Computed values

- amorphous 1:4:1 indium-gallium-zinc oxide, O atom (neighbours Ga at 1.95 Å (which has 5 O), Ga at 1.99 Å (5 O), Ga at 2.01 Å (5 O), Ga at 2.08 Å (6 O)), undefected host, quenched structure no. 2: r²SCAN (remark: not checked against measurements; a learned potential made the glass) initial-state O 1s core-level binding energy shift relative to the O average in the defect-free film 0.41 eV
- amorphous In-Ga mixed oxide with a molar In-to-Ga ratio of 1:2, O atom (bonded to 3 Ga; 2.88 Å from the defect) at an O vacancy holding two H (charge 0; as two H on metals; the missing O was bonded to 1 In and 2 Ga; nearest metals Ga at 1.9 Å, In at 2.4 Å, In at 3.1 Å, Ga at 3.3 Å and Ga at 3.4 Å): HSE06 on r2SCAN geometries (remark: such values missed their lab check; a learned potential made the glass; includes a lasting rearrangement of the glass) ¹⁷O quadrupolar coupling constant C_Q 6.52 MHz
- La_Hf–V_O pair at the 180° domain wall lying in the (010) plane of the polar o-phase (Pca2₁) of HfO₂, wall: locally Pbca with tetragonal pattern reversed and polar layers in register, charge: +1, defect positions: (0, 0, 0) and (0.25, -0.25, -0.25) in nonpolar parent cell, site: O (CN 3), wall area per complex: 53 Å²: r2SCAN+rVV10 (remark: the defect changes its form as the wall passes) shortest La bond length in the preferred domain 2.28 Å, Bader charge on La in the energetically favoured domain 2.13 e
- α-quartz SiO2 (space group P3221), Mg on Si's site next to interstitial H, net spin 1 μB at charge 0 and 0 μB at charge -1: DD-r2SCAN (remark: such values missed their lab check) FWHM at 0 K of the luminescence from electron capture by a centre of charge 0 0.67 eV, FWHM at 0 K of the luminescence from hole capture by a centre of charge -1 0.62 eV